Computed values

## a-InGaZnO4 obtained at a quenching rate of 3 K ps⁻¹, O atom (bonded to 1 In, 1 Ga and 1 Zn; 2.82 Å from the defect) at an O vacancy holding one H (charge +1; as H on metal; the missing O was bonded to 3 In; nearest metals In at 2.1 Å, In at 2.1 Å, In at 2.2 Å, Zn at 2.9 Å and Ga at 3.4 Å)
r2SCAN meta-GGA results
remark: not checked against measurements; a learned potential made the glass; without the cell's charged background, about 0.2 eV higher per unit of positive charge; with the core hole its sign may differ
initial-state O 1s core-level binding energy shift relative to the O average in the defect-free film: -0.06 eV
O 1s binding energy shift in the initial-state approximation, relative to the same atom without the defect: 0.34 eV